DFT results

Task: estimate the HSE06+D3(BJ) result for 1T-PtSe2 [P-3m1].
Answer: theoretical energy band gap 0.00 eV
When PtSe2 (1T, P-3m1) is measured, the band gap is 0.62 eV (film, bilayer, scanning tunneling spectroscopy).

Task: estimate the hybrid DFT (HSE06) result for monoclinic CaSeO3 [P2_1/c].
Answer: theoretical energy band gap 5.80 eV

Task: estimate the HSEsol result for tetragonal Ru3Co2 [I4/mmm] (uniaxial [001] strain of +1.2%).
Answer: theoretical energy band gap 0.00 eV

Q: What does hybrid DFT (HSE06) give for monoclinic InAl2GaP3As [Pm]?
A: The theoretical energy band gap is 2.13 eV.